Computed values

the reaction Al(CH3)2Cl* → Al(CH3)Cl* + CH3* on Al-terminated RuAl(100) precovered with 2.5 (EtCp) per nm², 1.61 nm² cell by rev-vdW-DF2 (remark: this method missed its lab check on clean surfaces' barriers; the barrier may be too high, as the path starts above the reactants' lowest state; the saddle has no imaginary mode on a rigid slab; the layer rearranges into a higher form than its reference, and a lower one may exist; the search may have missed a lower arrangement of the layer; the clean surface's cell may differ in width) -> TS energy shift, covered minus clean surface, gas-referenced 0.93 eV